DFT results

HSE06 predicts that InHg2AgSe4 (space group I-42m) has an enthalpy of formation of -0.43 eV atom⁻¹. RPA@r2SCAN gives NiYSi2 (space group Amm2) an enthalpy of formation of -0.38 eV atom⁻¹. BLYP+D3(BJ) gives ordered In0.4Al0.6Sb (space group Imm2) (remark: doubtful: it includes the strain energy of another functional's geometry) an enthalpy of formation of -0.17 eV atom⁻¹. PET-OMAD-S (machine-learned potential) predicts that TiNb2B4 (space group Immm) has an enthalpy of formation of -0.95 eV atom⁻¹. LDA predicts that InGa2AlAs4 (space group I-4) has an enthalpy of formation of -0.33 eV atom⁻¹. HSE06+D3(BJ) gives HfSn3SSe7 (space group P3m1) an enthalpy of formation of -0.73 eV atom⁻¹. HSE06 predicts that PbGeSi3 (space group R3m) has an enthalpy of formation of 0.26 eV atom⁻¹. PBEsol predicts that AlIr3V2 (space group P4/mmm) has an enthalpy of formation of -0.64 eV atom⁻¹.